First-principles data

Q: What does PBE0-D3(BJ)//ωB97X-D3(BJ) give for dissociative electron attachment to gas-phase LaCl3(PH3) yielding Cl⁻ and LaCl2(PH3) (remark: not checked against measurements)?
A: The thermochemical threshold energy at 0 K is 1.82 eV.

Q: What does r2SCAN-D4//ωB97X-D3(BJ) give for the gas-phase dissociative ionization e⁻ + GeMe3(O2CH) → GeMe2(O2CH) + CH3⁺ + 2 e⁻ (remark: not checked against measurements)?
A: The thermochemical threshold energy at 0 K is 13.36 eV.

Q: What does ωB97M-V//ωB97X-D3(BJ) give for the gas-phase dissociative ionization e⁻ + Ir(Me-amd)(C2H4)2 → Ir(C2H4)2 + Me-amd⁺ (rearranged) + 2 e⁻ (Me-amd: N,N'-dimethylacetamidinato) (remark: not checked against measurements)?
A: The thermochemical threshold energy at 0 K is 11.59 eV.

Task: estimate the CCSD(T)//ωB97X-D3(BJ) result for Au(NH3)⁺ formation from gas-phase AuCl(NH3) (e⁻ + AuCl(NH3) → Au(NH3)⁺ + Cl + 2e⁻) (remark: not checked against measurements).
Answer: thermochemical threshold energy at 0 K 11.16 eV

Q: What does r2SCAN-D4//ωB97X-D3(BJ) give for the process e⁻ + SnH2(NH3) → SnH2⁻ + NH3 (DEA, gas phase) (remark: not checked against measurements)?
A: The thermochemical threshold energy at 0 K is -0.46 eV.

Q: What does r2SCAN-D4//ωB97X-D3(BJ) give for dissociative electron attachment to gas-phase BF2Br yielding F⁻ and BFBr (remark: not checked against measurements)?
A: The thermochemical threshold energy at 0 K is 3.71 eV.

Task: estimate the PBE0-D3(BJ)//ωB97X-D3(BJ) result for the ionizing collision of an electron with a free MoHF molecule producing MoF + H⁺ + 2e (remark: not checked against measurements).
Answer: thermochemical threshold energy at 0 K 16.11 eV

Task: estimate the ωB97M-V//ωB97X-D3(BJ) result for the gas-phase dissociative electron attachment e⁻ + ZnMe2(NHMe2) → ZnMe(NHMe2) + CH3⁻ (remark: not checked against measurements).
Answer: thermochemical threshold energy at 0 K 3.15 eV

Q: What does ωB97M-V//ωB97X-D3(BJ) give for the gas-phase dissociative ionization e⁻ + Ru(CO)4(thf) → Ru(CO)4⁺ + THF + 2 e⁻ (thf: tetrahydrofuran) (remark: not checked against measurements)?
A: The thermochemical threshold energy at 0 K is 7.80 eV.

Task: estimate the PBE0-D3(BJ)//ωB97X-D3(BJ) result for the gas-phase dissociative electron attachment e⁻ + SnMe2(OH)2 → SnMe2(OH)⁻ + OH (remark: not checked against measurements).
Answer: thermochemical threshold energy at 0 K 2.14 eV

Task: estimate the ωB97M-V//ωB97X-D3(BJ) result for SiHFI⁺ formation from gas-phase SiHFI2 (e⁻ + SiHFI2 → SiHFI⁺ + I + 2e⁻) (remark: not checked against measurements).
Answer: thermochemical threshold energy at 0 K 10.79 eV

Task: estimate the B2GP-PLYP-D3(BJ)//ωB97X-D3(BJ) result for the ionizing collision of an electron with a free CoCl(OH) molecule producing Co(OH) + Cl⁺ + 2e (remark: not checked against measurements).
Answer: thermochemical threshold energy at 0 K 17.51 eV

Task: estimate the CCSD(T)//ωB97X-D3(BJ) result for the gas-phase dissociative ionization e⁻ + AsOBr2 → AsOBr⁺ + Br + 2 e⁻ (remark: not checked against measurements).
Answer: thermochemical threshold energy at 0 K 11.26 eV

Task: estimate the ωB97M-V//ωB97X-D3(BJ) result for the gas-phase dissociative ionization e⁻ + ZrCl4(NCMe) → ZrCl3(NCMe) + Cl⁺ + 2 e⁻ (NCMe: acetonitrile) (remark: not checked against measurements).
Answer: thermochemical threshold energy at 0 K 17.62 eV

Task: estimate the PBE0-D3(BJ)//ωB97X-D3(BJ) result for F⁻ formation from gaseous CHF2CF2CH2F by electron-induced ion-pair dissociation, leaving CHF2CFCH2F⁺ (parent molecule: 1,1,2,2,3-pentafluoropropane) (remark: not checked against measurements).
Answer: thermochemical threshold energy at 0 K 10.35 eV

Task: estimate the r2SCAN-D4//ωB97X-D3(BJ) result for the gas-phase dissociative ionization e⁻ + InMe3(thf) → InMe3 + THF⁺ + 2 e⁻ (thf: tetrahydrofuran) (remark: not checked against measurements).
Answer: thermochemical threshold energy at 0 K 9.50 eV